First-principles data

AgCu$_{9}$ (Cmmm), neutral Ag monovacancy (VAg), supercell of 50 atoms; GGA-PBEsol; DOS near E$_{F}$ (about ±0.4 eV) 0.291 states/eV per atom
Ca$_{2}$Rh$_{4}$InSb$_{3}$ (P-4m2), neutral Sb monovacancy (VSb) (5-fold site), supercell of 30 atoms; HSE; DOS near E$_{F}$ (about ±0.4 eV) 0.442 states/eV per atom
SrLaO (P-1), neutral Sr vacancy (12-fold site), 36-atom cell; GGA-PBEsol; DOS near E$_{F}$ (about ±0.4 eV) 1.010 states/eV per atom
Ti$_{3}$Mo$_{2}$Si$_{3}$ (Amm2), Sn substituting for Si (SnSi) (site 4 of 4), Sn doping level: 8.33%; GGA-PBEsol; DOS near E$_{F}$ (about ±0.4 eV) 0.757 states/eV per atom
BaAuIn$_{2}$Ge (Fmm2); GGA-PBEsol; DOS near E$_{F}$ (about ±0.4 eV) 0.358 states/eV per atom
BaSrMn2O5 (P4/mmm), Zn substituting for Mn, 1 in 8; HSE (remark: not the ground state); DOS near E$_{F}$ (about ±0.4 eV) 0.095 states/eV per atom; spin polarisation of the electronic states near the Fermi level 100 %; M$_{tot}$ per cell 27 Bohr magnetons; largest local magnetic moment (spin contribution) 3.496 Bohr magnetons
BaGa$_{3}$Si (I4mm), neutral Si on the Ga site (SiGa) (4-fold site), supercell of 45 atoms; GGA-PBEsol; DOS near E$_{F}$ (about ±0.4 eV) 0.295 states/eV per atom
ZrVCu$_{2}$Ge$_{4}$ (P4mm), Ga substituting for Ge ($\mathrm{Ga_{Ge}}$) (next to 4 Cu and 4 V), 1 of 16 replaced; r2SCAN+SOC; DOS near E$_{F}$ (about ±0.4 eV) 0.322 states/eV per atom
MnCo$_{2}$Sn (Fm-3m); vdW-DF2; DOS near E$_{F}$ (about ±0.4 eV) 0.668 states/eV per atom; spin polarisation of the electronic states near the Fermi level 6.77 %; largest local magnetic moment (spin contribution) 3.409 Bohr magnetons; vs expt.: ordered moment 3.6 μB (L2_1, for Mn)
Pt$_{2}$Sn$_{3}$ (P6$_{3}$/mmc), Ru substituting for Sn (RuSn) (10-fold site), Ru doping level: 5.56%; HSE; DOS near E$_{F}$ (about ±0.4 eV) 0.297 states/eV per atom
CuAu-type NbIr, Mo substituting for Nb (MoNb), 1 of 16 replaced; GGA-PBEsol; DOS near E$_{F}$ (about ±0.4 eV) 0.798 states/eV per atom
Ti$_{3}$WGeSi$_{7}$ (P2), neutral Ti monovacancy (VTi) (next to 10 Si, 2 Ti and 2 W), supercell of 36 atoms; r²SCAN; DOS near E$_{F}$ (about ±0.4 eV) 0.325 states/eV per atom